gas-phase reaction SiMe3(NHtBu) → SiMe3(NH2) + Me2C=CH2; transition-state theory on r2SCAN-D4//PBE0-D3(BJ) (remark: not checked against measurements); log10 of the high-pressure rate constant in s⁻¹ (200 °C): -18.1; log10 of the high-pressure rate constant in s⁻¹ (300 °C): -12.6; log10 of the high-pressure rate constant in s⁻¹ (400 °C): -8.8
amorphous InGaZnO₄, Ga atom (bonded to 5 O; 2.97 Å from the defect) at interstitial H (charge -1; as a hydroxyl; nearest metals Ga at 2.4 Å, Ga at 2.6 Å, Zn at 2.9 Å, In at 2.9 Å and Zn at 3.0 Å); r²SCAN (remark: such values missed their lab check; a learned potential made the glass; it may ionize in a larger cell; metals trap two of the electrons, and in HSE06 such forms are almost never as stable as charge +1; includes a lasting rearrangement of the glass; the sign means little, as η is near 1); quadrupole coupling C_Q of ⁷¹Ga: 17.2 MHz; field-gradient asymmetry η: 0.98